At the PBEsol level, 51R-SiC (R3m) (biaxial ε_∥ = +1.5%, (0001) plane) shows a calculated minimum direct band gap of 2.966 eV. In experiments on unstrained SiC (3C, F-43m), the smallest direct gap is 6.0 eV (298 K).
According to GW (G₀W₀@PBE), NaPF6 (Fm-3m) has a calculated minimum direct band gap of 12.36 eV.